## Ge, Bi–vacancy pair (BiGe–VGe), experimental lattice parameters, q = -2, S = 1/2, approximately Cs symmetry
DD-PBE0 on HSE06 geometries results
remark: probably depends on the cell's size; sensitive to the k-mesh
net spin on all the Bi atoms: 0.01 electrons
net spin on all the Ge atoms: 0.99 electrons

## Si, substitutional Bi dopant neighboring a substitutional Pt dopant (BiSi–PtSi), net charge 0, electron spin 1/2, roughly Cs local symmetry
r2SCAN on HSE06 geometries results
remark: the ground state is unsure
net spin on all the Bi atoms: 0.13 electrons
net spin on all the Pt atoms: 0.23 electrons
net spin on all the Si atoms: 0.64 electrons

## A-type La2O3, Bi substituting for La (BiLa), defect charge +1, electron spin 1/2, point symmetry close to C_3v
PBEsol on HSE06 geometries results
remark: this charge is never the stable one
net spin on all the Bi atoms: 0.17 electrons
net spin on all the La atoms: 0.02 electrons
net spin on all the O atoms: 0.81 electrons